ZrTe2O8 in P-3m1 | PBE+D3(BJ) (remark: doubtful) | calculated band gap: 2.58 eV
rhombohedral Al2PAs in #160 | HSE06@PBE | calculated widest gap near the Fermi level: 2.039 eV | calculated gap between filled and empty levels: 2.039 eV
rhombohedral NbSiC2 in #160, Al dopant on a Si site (Al_Si), 1 of 7 replaced | PBE | density of states within about 0.4 eV of the Fermi level: 0.375 states/eV per atom
trigonal GeSi2 in #156, P dopant on a Si site (P_Si) (next to 4 Si), 1 of 16 replaced | r²SCAN | substitution energy: 0.40 eV
CdO in F-43m, (110) surface, 7.2 Å film | PBEsol | ionization energy: 5.77 eV
monoclinic CoC2N2S2 in #12, 2D form, layer count 2 | rev-vdW-DF2 | cleavage energy: 0.27 J/m2
lonsdaleite (C) in #194, (10-10)-oriented surface, 13.1 Å thick hydrogen-passivated film | PBE0@PBE | calculated band gap: 3.33 eV; vs measured: bulk C (diamond, Fd-3m): band gap = 5.4 eV (300 K)
CdHgSe2 in P3m1, (11-20) surface, 6.6 Å film | MACE-MPA-0+D3(BJ) (machine-learned potential) | surface energy: 0.36 J/m2
cubic LuAu2In in #225, Ga dopant on an In site (Ga_In), 1 of 8 replaced | PBE | density of states within about 0.4 eV of the Fermi level: 0.375 states/eV per atom
rhombohedral MgGa2O4 in #160, neutral interstitial Li (Li_i), 28-site supercell, all Δμ = 0 relative to the elemental phases | MACE-MPA-0 (machine-learned potential) (remark: doubtful) | formation energy: 0.51 eV
NaCl-type ScP, Hf dopant on a Sc site (Hf_Sc), 1 of 16 replaced | SevenNet-0 (machine-learned potential) | substitution energy: 0.30 eV
AlSb, slab model of the (100) surface, approx. thickness 14 Å, P instead of the outermost Sb | LDA | work function: 4.54 eV
trigonal HfZrTiN3 in #156, Sc dopant on a Zr site (Sc_Zr), 11.1% Sc substitution | r2SCAN+D3(BJ)-ATM | density of states within about 0.4 eV of the Fermi level: 0.325 states/eV per atom
ZrO2 in Pnma, N substituting for O (3-fold site), 12.5% N | PBEsol | lattice constant a: 7.678 Å | lattice constant b: 3.439 Å | lattice constant c: 5.419 Å | mean distance from the doped site to its 3 nearest neighbours: 2.135 Å | change in volume per atom: 1.131 %
hexagonal Mn4Sb3As in #187 | PBEsol | net magnetic moment: 1.57 μB/atom
trigonal Co2AlPb2(10-10) slab in #164, t_film = 3.5 Å | LDA | work function: 4.58 eV